| formula | symmetry | system | method | gallium heat of solution [eV] | enthalpy of dissolution per Ga atom at saturation [eV] | lattice volume change per dissolved gallium atom [Å^3] | excess of the dissolution enthalpy at saturation over its element-referenced value [eV] |
|---|---|---|---|---|---|---|---|
| Co3AlSi5 | Imm2 | dilute Ga dopant | r2SCAN | 0.21 | 0.21 | 9.0 | 0.00 |